Computed values

Crystal  Symmetry  Case  Functional  Result
Cl₂I₄K₂Ti  C2/m, monoclinic  on the lattice of K2HfCl2I4  GW (G0W0@PBEsol)  computed band gap 2.69 eV
BeHg₂MgS₆Zn₂  Cm, monoclinic  -  PBEsol  bulk modulus 69 GPa
intermetallic Mn₂Ru₄Al₃In₃  I4/mmm, tetragonal  on the lattice of Mn2Fe4Al3In3  HSE06  computed band gap 0.00 eV
Al2NP  P3m1  +1% biaxial strain in the (0001) plane, other dimensions held  HSE06  computed smallest direct gap 0.722 eV